First-principles data

According to r2SCAN, from the optical spectrum, CdIn (No. 63) has an intraband plasma frequency of 8.20 eV.
At the r2SCAN, from the optical spectrum level, AlSb2O6 (P42/mnm) shows an intraband plasma frequency of 2.75 eV.
According to r2SCAN, from the optical spectrum, SmAl2C2 (No. 62) has an intraband plasma frequency of 3.16 eV.
According to r2SCAN, from the optical spectrum, La2ZnGaN2 (No. 99) has an intraband plasma frequency of 4.87 eV.
At the PBEsol, from the optical spectrum level, CaLaAg2O4 (P4/mmm) (wavelength: 633, thickness: 10) shows an intraband plasma frequency of 3.91 eV.
According to r2SCAN, from the optical spectrum, Na4PtIn (No. 194) has an intraband plasma frequency of 4.92 eV.
According to r2SCAN, from the optical spectrum, 1T-Nb2CS2 (P-3m1) has an intraband plasma frequency of 3.89 eV.
At the r2SCAN, from the optical spectrum level, LuY6SbSe7 (No. 216) shows an intraband plasma frequency of 3.68 eV.
At the r2SCAN, from the optical spectrum level, Ca7Bi3O2 (No. 65) shows an intraband plasma frequency of 2.14 eV.
At the r2SCAN, from the optical spectrum level, Ba8MnGe (P4/nmm) (wavelength: 555, thickness: 10) shows an intraband plasma frequency of 1.28 eV.
At the r2SCAN, from the optical spectrum level, NaCaNb2O6 (No. 31) shows an intraband plasma frequency of 3.56 eV.
According to r2SCAN, from the optical spectrum, Y8AuP3S4 (No. 166) has an intraband plasma frequency of 2.35 eV.